DFT results

compound & functional & remark & log10(k_rev/s⁻¹) at 300 °C, per site at unit coverages \\
\hline
the reaction Zn(C2H5)Cl* → ZnCl* + C2H5* on Mo(110) & harmonic transition-state theory on rev-vdW-DF2 & this method missed its lab check on barriers; only an estimate, as no saddle converged; a reactant or product has no intact minimum & -8.2 \\